crystal, space group, theory, result
Sr2TlN, Cmcm, HSE06 with spin-orbit coupling, HSE06 band gap including spin–orbit coupling 0.00 eV
LiAuPo, P63/mmc, HSE06 with spin-orbit coupling, HSE06 band gap including spin–orbit coupling 0.00 eV; HSE06 topological band gap 0.00 eV
thallium antimony telluride (TlSbTe2), R-3m, HSE06 with spin-orbit coupling, "HSE06 band gap including spin–orbit coupling 0.00 eV; signed inversion gap at the HSE06 level (positive if normal, negative if inverted) -0.01 eV"
Na-Pt-Ag compound NaPtAg, F-43m, HSE06 with spin-orbit coupling, "HSE06 band gap including spin–orbit coupling 0.00 eV; signed inversion gap at the HSE06 level (positive if normal, negative if inverted) 0.38 eV; HSE06 topological band gap 0.00 eV"
BaSeO3, Pm-3m, HSE06 with spin-orbit coupling, "HSE06 band gap including spin–orbit coupling 0.25 eV; signed inversion gap at the HSE06 level (positive if normal, negative if inverted) -2.18 eV; HSE06 topological band gap 0.25 eV"
CaBiBr2, P-3m1, HSE06 with spin-orbit coupling, HSE06 band gap including spin–orbit coupling 0.00 eV; HSE06 topological band gap 0.00 eV
SnPo, R-3m, HSE06 with spin-orbit coupling, "HSE06 band gap including spin–orbit coupling 0.00 eV; signed inversion gap at the HSE06 level (positive if normal, negative if inverted) -0.98 eV; HSE06 topological band gap 0.00 eV"
yttrium indium carbide Y3InC, Pm-3m, HSE06 with spin-orbit coupling, HSE06 band gap including spin–orbit coupling 0.00 eV; HSE06 topological band gap 0.00 eV
Ba3SiO, Pm-3m, HSE06 with spin-orbit coupling, "HSE06 band gap including spin–orbit coupling 0.00 eV; signed inversion gap at the HSE06 level (positive if normal, negative if inverted) -0.23 eV"
Ca4Bi2Te3Br2, P-3m1, HSE06 with spin-orbit coupling, HSE06 band gap including spin–orbit coupling 0.35 eV; HSE06 topological band gap 0.35 eV
tin antimonide (SnSb), P-3m1, HSE06 with spin-orbit coupling, HSE06 band gap including spin–orbit coupling 0.00 eV; HSE06 topological band gap 0.00 eV
Rb-Hg-Bi compound RbHgBi, P6_3/mmc, HSE06 with spin-orbit coupling, HSE06 band gap including spin–orbit coupling 0.85 eV; HSE06 topological band gap 0.85 eV
lithium bismuth tantalum sulfide Li2BiTa3S6, C2/m, HSE06 with spin-orbit coupling, "HSE06 band gap including spin–orbit coupling 0.00 eV; signed inversion gap at the HSE06 level (positive if normal, negative if inverted) -0.25 eV; HSE06 topological band gap 0.00 eV"
Ca-Ag-Bi compound CaAgBi, Pnma, HSE06 with spin-orbit coupling, "HSE06 band gap including spin–orbit coupling 0.10 eV; signed inversion gap at the HSE06 level (positive if normal, negative if inverted) -0.54 eV; HSE06 topological band gap 0.10 eV"
barium lead arsenide BaPb2As2, P-3m1, HSE06 with spin-orbit coupling, "HSE06 band gap including spin–orbit coupling 0.00 eV; signed inversion gap at the HSE06 level (positive if normal, negative if inverted) 0.01 eV; HSE06 topological band gap 0.00 eV"
sodium barium bismuth telluride NaBaBiTe, P2_1/m, HSE06 with spin-orbit coupling, HSE06 band gap including spin–orbit coupling 0.25 eV; HSE06 topological band gap 0.25 eV
Na-Li-Ir compound NaLi2Ir, Fm-3m, HSE06 with spin-orbit coupling, "HSE06 band gap including spin–orbit coupling 0.09 eV; signed inversion gap at the HSE06 level (positive if normal, negative if inverted) -1.73 eV"
yttrium gallium carbide Y3GaC, Pm-3m, HSE06 with spin-orbit coupling, HSE06 band gap including spin–orbit coupling 0.00 eV; HSE06 topological band gap 0.00 eV
sodium thorium lead arsenide NaTh3PbAs3, Pm-3m, HSE06 with spin-orbit coupling, HSE06 band gap including spin–orbit coupling 0.00 eV; HSE06 topological band gap 0.00 eV
bismuth magnesium iodide Bi2MgI2, R-3m, HSE06 with spin-orbit coupling, HSE06 band gap including spin–orbit coupling 0.49 eV; HSE06 topological band gap 0.49 eV
BaTeO3, Pm-3m, HSE06 with spin-orbit coupling, "HSE06 band gap including spin–orbit coupling 0.35 eV; signed inversion gap at the HSE06 level (positive if normal, negative if inverted) -2.62 eV; HSE06 topological band gap 0.35 eV"
strontium lead arsenide SrPb2As2, R-3m, HSE06 with spin-orbit coupling, "HSE06 band gap including spin–orbit coupling 0.16 eV; signed inversion gap at the HSE06 level (positive if normal, negative if inverted) -0.23 eV; HSE06 topological band gap 0.16 eV"
ThPo2, Pnma, HSE06 with spin-orbit coupling, "HSE06 band gap including spin–orbit coupling 0.00 eV; signed inversion gap at the HSE06 level (positive if normal, negative if inverted) 0.58 eV; HSE06 topological band gap 0.00 eV"
thorium platinum germanide ThPtGe, F-43m, HSE06 with spin-orbit coupling, "HSE06 band gap including spin–orbit coupling 0.18 eV; signed inversion gap at the HSE06 level (positive if normal, negative if inverted) -0.93 eV"